Computed values

With one-shot HSE06 on r2SCAN+rVV10 orbitals and geometries, we obtain for a free-standing (101)-cut membrane of rutile-structured TiO$_2$ (P42/mnm) comprising 6 cationic layers (2×1 supercell, 7 H$_2$O adsorbed on each surface per 50 Å² cell) (remark: not checked against measurements; these methods wrongly put other TiO2 phases below rutile) a 0 K formation energy E$_f$ relative to bulk rutile (P42/mnm) and H$_2$O(g) of -173.1 meV per cation.